| formula | space group | case | method | valence band maximum below the vacuum level [eV] |
|---|---|---|---|---|
| ordered PbS$_{0.5}$Te$_{0.5}$(11$\bar{2}$0) | R3m, rhombohedral | 8.5 Å film | HISS | 5.24 |
| ordered In$_{0.2}$Ga$_{0.8}$As(100) | I$\bar{4}$m2, tetragonal | 6.1 Å film | r2SCAN | 5.10 |
| LaBiO$_{3}$(010) | P2$_{1}$/c, monoclinic | 9.5 Å film | r2SCAN | 4.97 |
| ordered MoSe$_{0.5}$Te$_{1.5}$ | P2/m, monoclinic | nanosheet, 4 layers | HSE12 | 5.32 |